First-principles data

According to DFT (r2SCAN), an In atom (with a share of the trapped electrons; neighbours O at 2.02, 2.21 and 2.32 Å; nearest metal Zn at 2.43 Å; 2.98 Å from the defect) at an O vacancy holding one H (charge -1; as H on metal; the missing O was bonded to 3 In and 1 Ga; nearest metals Ga at 1.9 Å, In at 2.6 Å, In at 2.7 Å, In at 3.1 Å and Ga at 3.2 Å) in low-density amorphous InGaZnO4 (5.53 g/cm³) (remark: a learned potential made the glass; metals trap two of the electrons, and in HSE06 such forms are almost never as stable as charge +1; includes a lasting rearrangement of the glass) has a number of s electrons gained within the atom's sphere on introducing the defect of 0.23.